DFT results

cubic antiperovskite Sr<sub>3</sub>PbO by LDA -> ΔE<sub>f</sub> -1.80 eV atom⁻¹
AlBiO4 (space group Cmmm) by SevenNet-l3i5 (machine-learned potential) -> volume 11.7 Å^3/atom